First-principles data

YAlO3 (space group Imma), -0.75% uniaxial strain along [001] by DFT-PBE -> energy relative to the unstrained cell 0.656 meV/atom, uniaxial stress, positive in tension -2.692 GPa
TiPBr (space group P-6m2), +0.75% biaxial strain in the (0001) plane by r2SCAN+rVV10 -> energy relative to the unstrained cell 1.058 meV/atom, mean in-plane stress, positive in tension 1.147 GPa
ilmenite-type manganese metagermanate (space group #148), uniaxially strained by -1.2% along [0001] by rigid-ion Morse (force field) -> energy relative to the unstrained cell 1.112 meV/atom, uniaxial stress, positive in tension -2.833 GPa
AsTe (space group Fm-3m), +2.4% uniaxial strain along [111], other dimensions held by DFT-PBEsol -> energy relative to the unstrained cell 3.713 meV/atom, uniaxial stress, positive in tension 2.068 GPa
Sr2CuO2I2, two-dimensional structure, biaxial strain ε_∥ = -1% by PBE+D3(BJ) -> energy relative to the unstrained cell 2.040 meV/atom, mean in-plane stress, positive in tension -1.444 N/m
PdNiSi2 (space group #11), biaxially strained by +1% in the (001) plane, cell otherwise fixed by PET-OMAD-S (machine-learned potential) -> energy relative to the unstrained cell 3.083 meV/atom, mean in-plane stress, positive in tension 3.643 GPa
low quartz (silicon dioxide), biaxially strained by +2.4% in the (0001) plane, cell otherwise fixed by Vashishta (force field) -> energy relative to the unstrained cell 3.820 meV/atom, mean in-plane stress, positive in tension 1.932 GPa
CaMgCd2Cl8 (space group P2/m), +1.12% shear strain between [010] and [100] by PBE+D3(BJ) -> energy relative to the unstrained cell 0.163 meV/atom, shear stress 0.187 GPa
Al6P5N (space group #157), biaxially strained by -1.2% in the (0001) plane by PET-OMAD-S (machine-learned potential) -> energy relative to the unstrained cell 3.365 meV/atom, mean in-plane stress, positive in tension -2.502 GPa
NiAgAl2 (space group #160), biaxially strained by -1.5% in the (0001) plane by MACE-MPA-0 (machine-learned potential) -> energy relative to the unstrained cell 3.787 meV/atom, mean in-plane stress, positive in tension -2.793 GPa
Cd4SSe2Te (space group P3m1), +0.5% biaxial strain in the (0001) plane by DFT-PBE -> energy relative to the unstrained cell 0.258 meV/atom, mean in-plane stress, positive in tension 0.368 GPa
FeAl (space group Pm-3m), -1.2% biaxial strain in the (001) plane by MEAM (force field) -> energy relative to the unstrained cell 1.067 meV/atom, mean in-plane stress, positive in tension -1.083 GPa
TiSi4C5 (space group #160), biaxially strained by +2% in the (0001) plane by PET-MAD-S 1.6+D3(BJ) (machine-learned potential) -> energy relative to the unstrained cell 13.43 meV/atom, mean in-plane stress, positive in tension 9.716 GPa
ordered Mg0.25Zn0.75Te (space group #38), biaxially strained by +1.5% in the (001) plane, cell otherwise fixed by PET-OMat-S (machine-learned potential) -> energy relative to the unstrained cell 3.707 meV/atom, mean in-plane stress, positive in tension 1.232 GPa
Ruddlesden–Popper bilayer strontium ruthenate (space group #139), -4.5% [110] uniaxial strain, lateral dimensions fixed by SevenNet-0 (machine-learned potential) -> energy relative to the unstrained cell 16.84 meV/atom, uniaxial stress, positive in tension -9.400 GPa
zinc-blende gallium(III) arsenide, biaxially strained by +3% in the (001) plane by optB88-vdW -> energy relative to the unstrained cell 12.23 meV/atom, mean in-plane stress, positive in tension 2.754 GPa